the aqueous oxidation of the Si-Si bond of Si(SiH3)F2-SiH3 (a cluster model of silicon) by H2O2, 1 further explicit water, etchant at 1 mol/L, multistep oxidation by ωB97M-V/SMD//B3LYP-D4 (remark: this method missed its lab check) → complexation free energy at 25 °C (reactant complex minus separated reactants) 22.4 kJ mol⁻¹, Gibbs free energy of the first transition state (Si-O bond formation) relative to the separated reactants at 25 °C 75.9 kJ mol⁻¹, G(first intermediate, adduct) − G(separated reactants) at 25 °C 66.5 kJ mol⁻¹, ΔG of TS2 vs. separated reactants (H transfer, 25 °C) 98.7 kJ mol⁻¹, Gibbs energy ΔG of the 2nd intermediate (addition complex) relative to the infinitely separated reactants at 25 °C 69.5 kJ mol⁻¹, relative Gibbs energy of the post-reaction complex (25 °C, separated reactants as zero) -532.0 kJ mol⁻¹
the aqueous cleavage of the Si-O bond of Si(C2H5)(CH3)2-OSiH3 (a cluster model of a silylated oxide or low-k film) by OH⁻, 3 further explicit waters, etchant at 1 mol/L, associative path by r2SCAN-D4/SMD//B3LYP-D4 (remark: this method missed its lab check) → complexation free energy at 25 °C (reactant complex minus separated reactants) 28.7 kJ mol⁻¹, Gibbs free energy of the first transition state (Si-O bond formation) relative to the separated reactants at 25 °C 70.2 kJ mol⁻¹, ΔG of the adduct intermediate with respect to the separate reactants at 25 °C 68.3 kJ mol⁻¹, G(TS2) − G(separated reactants) for the Si–O bond-breaking step at 25 °C 72.2 kJ mol⁻¹, relative Gibbs energy of the post-reaction complex (25 °C, separated reactants as zero) -2.6 kJ mol⁻¹
oxidation of the Si-Si bond in the silicon cluster model SiF₃-SiH₃ by aqueous H₂O₂/HF, stepwise oxidation by 1 molar preassociated etchant with 3 added explicit waters by r2SCAN-D4/SMD//B3LYP-D4 (remark: this method missed its lab check) → complexation free energy at 25 °C (reactant complex minus separated reactants) 28.1 kJ mol⁻¹, ΔG(separated reactants → TS1) for Si-O formation with 2 H transfers at 25 °C 23.7 kJ mol⁻¹, ΔG of the adduct intermediate with respect to the separate reactants at 25 °C 17.3 kJ mol⁻¹, Gibbs energy of the second transition state relative to the separated reactants (2 Si-O bonds form, Si-Si breaks, O-O breaks and H transfer, 25 °C) 15.3 kJ/mol, relative Gibbs energy of the post-reaction complex (25 °C, separated reactants as zero) -548.0 kJ mol⁻¹
aqueous Si(OSiH₃)(OH)₂-OSiH₃ + OH⁻ reaction (Si–O cleavage, SiO₂ cluster model), 2 added explicit waters, c(etchant) = 1 mol/L, along the associative path by LC-ωPBE-D3(BJ)/SMD//B3LYP-D4 (remark: this method missed its lab check) → complexation free energy at 25 °C (reactant complex minus separated reactants) -23.4 kJ mol⁻¹, Gibbs free energy of the first transition state (Si-O bond formation and H transfer) relative to the separated reactants at 25 °C 34.3 kJ mol⁻¹, ΔG of the adduct intermediate with respect to the separate reactants at 25 °C -4.2 kJ mol⁻¹, G(TS2) − G(separated reactants) for the Si–O bond-breaking step at 25 °C 23.2 kJ mol⁻¹, relative Gibbs energy of the post-reaction complex (25 °C, separated reactants as zero) -18.1 kJ mol⁻¹